DFT (r2SCAN) predicts that CoAuSe2 (P63/mmc) has a density of states at the Fermi energy including spin-orbit interaction of 0.10 per eV per atom.